Calculated properties

compound	space group	theory	remark	formation energy [eV/atom]
Si₈C₇Ge	Pm, monoclinic	GGA-PBE	doubtful: it includes the strain energy of another functional's geometry	-0.02
Pt₁₀Cd₂AsP	I4/mmm, tetragonal	PET-OMat-S (machine-learned potential)	-	-0.29
AgGaO2	P3m1	WC	-	-0.95
PdCu₇	Pmmm, orthorhombic	LDA	-	-0.03